Simulation summary

## bare MgO(100), etch step PF3(g) → F (on 2 Mg) + PF2 (on 2 Mg and 1 O), with the surface's Mg-O parted (PF3 breaking its P-F bond), 1.41 nm² cell
rev-vdW-DF2//r2SCAN+rVV10 results
remark: not checked against measurements; the path starts from an adduct; the product is barely a minimum; the saddle covers only a later part of the step; the saddle covers only part of the step; the saddle may be that of another motion
reverse barrier: 0.00 eV

## Si dangling bond (three O back bonds) near the SiO₂/Si(001) interface (model 4), 3.3 Å into the amorphous SiO2 from interface 1, total charge 0, reaction: Si• + H2O → Si-OH + H
LC-ωPBE results
remark: one path at one site in one model; the bonds that change differ from those named; a higher saddle may be missing; only one step of a longer route, starting from an intermediate; not checked against measurements
reverse barrier: 1.00 eV

## Si_2O≡Si dangling bond near the Si(001)/HfSiO₄ interface, 0.7 Å into the Si from interface 1, the upper (001) face of Si against HfSiO4, total charge 0, reaction: among the atoms of Si• + HCl, a step that breaks O-Hf and O-H and forms Si-H and Si-Cl
hybrid DFT (HSE06) results
remark: one path at one site in one model; a more direct path may be much lower; not checked against measurements
reverse barrier: 1.27 eV

## near-interface indium dangling bond (backed by two phosphorus atoms and one oxygen atom) in a stack of Al₂O₃ on indium-terminated InP(001), 0.4 Å into the InP from interface 2, the lower cation-terminated (001) face of InP against Al2O3, total charge 0, reaction: In-H + H′2 → In-H′ + HH′
DFT (r2SCAN) results
remark: one path at one site in one model; the products have a lower arrangement; not checked against measurements
reverse barrier: 0.41 eV
reaction energy: 0.23 eV

## pristine (001) facet of anatase TiO₂, etch step Cl2(g) → Cl (on 1 O and 1 Ti) + Cl (on 1 Ti), with the surface's Ti-O parted (Cl2 breaking its Cl-Cl bond), 1.28 nm² surface cell
HSE06-D3(BJ)//r2SCAN+rVV10 results
remark: not checked against measurements; a higher saddle may lie on the way; a lower path may exist; the saddle covers only a later part of the step; the saddle covers only part of the step; the surface is metastable, as it has a lower form
reverse barrier: 0.48 eV

## β-Si₃N₄(0001) surface with 6.0 NH₂ groups and 6.0 NH groups per nm², etch step (*N)SiF3 + COF2(g) → *N(COF) + SiF4(g) (COF2 breaking the last Si-N back bond; once the site has reacted with 2 HF; the site also has a dative bond), 1.50 nm² surface cell
rev-vdW-DF2//r2SCAN+rVV10 results
remark: r2SCAN+rVV10 missed its lab check on barriers; a higher saddle may lie on the way; a lower path may exist; other bonds change too; the by-product is still bonded; the reference surface relaxed to a lower form; the saddle covers only a later part of the step; the saddle covers only part of the step
energy barrier for the back reaction from the adsorbed product complex: 2.96 eV

## clean Si(001)-2×1, strained by +1.5% in its plane, reaction Al (second layer) + Si (top layer) → Al (top layer) + Si (second layer) (direct exchange between the top two layers; the two bonded atoms swap places directly, with no adatom or vacancy to help), 2.44 nm² cell
RPBE//r2SCAN+rVV10 results
remark: not checked against measurements; a bare dimer is flat rather than buckled in some state; on this stretched face a flat dimer may be lower
activation energy of the reverse step, largest rise from a minimum to a saddle: 1.78 eV

## Ge(110) with one F bonded to every outermost Ge atom, etch step (*Ge)GeF3 + H(g) → *Ge• + GeHF3(g) (H• breaking the last Ge-Ge back bond; once the site has reacted with 2 F2), 1.36 nm² surface cell
HSE06-D3(BJ)//r2SCAN+rVV10 with a ωB97M-V cluster correction results
remark: r2SCAN+rVV10 missed its lab check on barriers; a barrierless path may exist; its electronic state is in doubt; other bonds change too; semilocal DFT tends to lower or remove radicals' barriers
energy barrier of the back reaction from the adsorbed products: 3.11 eV

## hydroxylated α-cristobalite SiO₂(101) with 4.9 single silanols per nm², reaction O-La(iPrCp)2* + O3 → O-La(iPrCp)(iPrCpO3)* (oxidant's insertion; following O-H* + La(iPrCp)3 → O-La(iPrCp)2* + iPrCpH; the grafted La is bonded to two O and two OH of the surface), 1.63 nm² surface cell
r2SCAN+rVV10 results
remark: not checked against measurements; a barrierless path may exist; a higher saddle may lie on the way; one determinant describes ozone poorly; other bonds change too; the reference surface relaxed to a lower form
reverse barrier: 2.52 eV

## hydroxylated rutile SnO₂ (110) surface with terminal and bridging OH densities of 4.7 and 4.7 nm⁻² respectively, reaction O-In(acac)2* + H2O → O-In(OH)(acac)* + Hacac (co-reactant's ligand exchange; following O-H* + In(acac)3 → O-In(acac)2* + Hacac; the grafted In is bonded to one O and one OH of the surface), 1.29 nm² surface cell
HSE06-D3(BJ)//r2SCAN+rVV10 results
remark: r2SCAN+rVV10 missed its lab check on barriers; a higher saddle may lie on the way; other bonds change too; sensitive to the slab's thickness
reverse barrier height with respect to the products in their adsorbed state: 0.54 eV
overall kinetic barrier for reaction and desorption (largest cumulative climb between any state and a later one): 1.29 eV

## Si(100)-(2×1):Cl with one Cl on each dimer atom, etch step (*Si)2(*SiCl)SiCl + Br(g) → Si-Br-Si, with the radical bridging the two atoms whose bond has parted (Br• breaking the Si-Si dimer bond), 1.18 nm² surface cell
rev-vdW-DF2//r2SCAN+rVV10 results
remark: r2SCAN+rVV10 missed its lab check on barriers; a barrierless path may exist; its electronic state is in doubt; other bonds change too; semilocal DFT tends to lower or remove radicals' barriers; the path was followed in a higher electronic state; the saddle covers only part of the step
reverse barrier: 0.72 eV

## dangling bond on a twofold-coordinated N atom (two Si neighbors) close to the SiO₂/Si₃N₄ interface, 4.9 Å into the amorphous Si3N4 from interface 1, total charge +1, reaction: N-H → bare N + H on a nearby anion
DFT (r2SCAN) results
remark: one path at one site in one model; the products have a lower arrangement; not checked against measurements
reverse barrier: 0.58 eV

## oxygen vacancy near the interface of nitridation-treated SiO₂ on the polar surfaces of 4H-SiC, 5.6 Å into the amorphous SiO2 from interface 1, the Si face, (0001), of 4H-SiC against nitrided SiO2, total charge 0, reaction: Si-Si + HF → Si-F + H-Si
RPBE results
remark: one path at one site in one model; may include a change elsewhere in the stack; more than one step, with one saddle converged; not checked against measurements
reverse barrier: 3.77 eV

## GaN(101̄0) passivated with a single NH₂ on every outermost Ga and a single H on every outermost N, etch step *Ga + *NH2 + HF(g) + NH3(g) → *Ga-F + NH3(g) + NH3(g) (HF turning NH2 into NH3, with NH3 as the proton's relay), 0.99 nm² surface cell
r2SCAN+rVV10 results
remark: not checked against measurements; a barrierless path may exist; a higher saddle may lie on the way; the saddle covers only a later part of the step; the saddle covers only part of the step
back-reaction barrier from an intermediate: 0.19 eV

## AlN(101̄0) passivated with a single NH₂ on every outermost Al and a single H on every outermost N, etch step *Al + *NH2 + HF(g) + NH3(g) → *Al-F + NH3(g) + NH3(g) (HF turning NH2 into NH3, with NH3 as the proton's relay), 0.93 nm² surface cell
HSE06-D3(BJ)//r2SCAN+rVV10 results
remark: not checked against measurements; a barrierless path may exist; a higher saddle may lie on the way; the saddle covers only a later part of the step; the saddle covers only part of the step
energy barrier for the back reaction from the adsorbed product complex: 0.39 eV

## bare bixbyite In₂O₃(111) surface, ligand transfer O* + NbF5 → O-NbF4* + F*, which hands F to a top In atom (originally bonded to 5 O), 1.78 nm² surface cell
r2SCAN+rVV10 results
remark: not checked against measurements; a higher saddle may lie on the way; includes a rearrangement of the surface
reverse barrier: 0.59 eV